Simulation summary

SOGGA run on (100)-oriented tetragonal Ti-Mo-Cu compound Ti6MoCu surface (I4/mmm), 10.7 Å film finished: density of states within about 0.2 eV of the Fermi level = 1.241 states/eV per atom
r2SCAN+rVV10 run on Ag2HgSnSe4 (Pmn21) finished: calculated gap between filled and empty levels = 0.000 eV
HSE06+BSE run on triclinic SiAsS (P-1), 2D form, 1 layer finished: binding energy of the lowest direct exciton = 0.928 eV, energy of the lowest bright exciton = 2.191 eV
DFT-LDA run on orthorhombic strontium zinc antimonide (Sr2ZnSb2) (Cmc21), (100) surface plane, 9.2 Å film (remark: doubtful: it includes the strain energy of another functional's geometry) finished: surface energy = 0.8 J/m²
hybrid DFT (HSE06) run on orthorhombic LaInO3 (Pnma), Rh substituting for In, 1 in 8 finished: calculated widest gap near the Fermi level = 3.771 eV, calculated gap between filled and empty levels = 3.771 eV
rVV10 run on trigonal hafnium zirconium tin selenide (HfZrSn2Se8) (P3m1), substitutional Pb on the Sn site (Pb_Sn) (site 1 of 2), 1 in 6 finished: substitution energy = 0.9 eV
hybrid DFT (HSE06) run on tetragonal zirconium nickel silicide (ZrNi2Si2) (I4/mmm), substitutional Zn on the Si site (Zn_Si), 1 in 10 finished: substitution energy = 1.9 eV
hybrid DFT (HSE06) run on Au-Ag compound AuAg4, (110) slab, about 9 Å thick ({210} on the underlying cubic axes), with Cu for the outermost Ag finished: calculated band gap = 0.0 eV
hybrid DFT (HSE06) run on Ti4Mo2Si5 (C2/c) finished: density of states within about 0.4 eV of the Fermi level = 0.305 states/eV per atom
DFT (r2SCAN) run on trigonal calcium lanthanum selenide (Ca2LaSe3) (P-3m1), neutral La on the Ca site (La_Ca), 24-atom cell, from the pure elements finished: defect formation energy = 0.1 eV
DFT (r2SCAN) run on hexagonal titanium copper gallium nitride (Ti4CuGaN2) (P-6m2), (11-20) surface plane, 7.4 Å film finished: density of states within about 0.2 eV of the Fermi level = 0.614 states/eV per atom
rev-vdW-DF2 run on γ′-GaSe (R-3m), sheet, 1 layer finished: electron affinity = 4.2 eV [measured: GaSe (phase not stated): electron affinity 3.35 eV]